Calculated properties

Na2HfF6 (P-31m) / r²SCAN / incompressibility 49 GPa
Li2Nb3O3 (Amm2) / r²SCAN / average volume per atom 11.1 Å³/atom
Sb2O5 (C2/c), (331) slab / r²SCAN / surface formation energy 1.14 J/m2
TeF2 (Pnn2) / r2SCAN+rVV10 / average volume per atom 17.3 Å³/atom
BaMo2O7 (P-1) / r²SCAN / average volume per atom 15.5 Å³/atom
Co2BPSe6 (P21/c) / r2SCAN+rVV10 / net spin moment 0.00 μB/atom
Sc4BN5 (C2) / r²SCAN / net spin moment 0.00 μB/atom
Bi2Pd2O2Te (I4mm) / r2SCAN+rVV10 / calculated band gap 0.00 eV